Simulation summary

r2SCAN predicts that orthorhombic HfS₂Se₂Sn in Imm2, #44 has a minimum optical phonon frequency ω_min at the Γ point (imaginary modes negative) of 36.58 cm-1, a mean phonon thermal conductivity κph at a temperature of 300 K of 1.796 W m⁻¹ K⁻¹ and a directionally averaged lattice thermal conductivity at 300 K without isotope scattering of 1.801 W m⁻¹ K⁻¹.
r2SCAN gives ilmenite-type MnNiO3 in R-3 a minimum optical phonon frequency ω_min at the Γ point (imaginary modes negative) of 196.8 cm-1.
PET-MAD-S 1.6 (machine-learned potential) predicts that tetragonal CsH₂I₄Rb in I422, #97 has a minimum optical phonon frequency ω_min at the Γ point (imaginary modes negative) of 24.11 cm-1.
HSE06 gives tetragonal CoRhTaZn in I-4m2, #119 (at a pressure of 5 GPa) a minimum optical phonon frequency ω_min at the Γ point (imaginary modes negative) of 152.1 cm-1.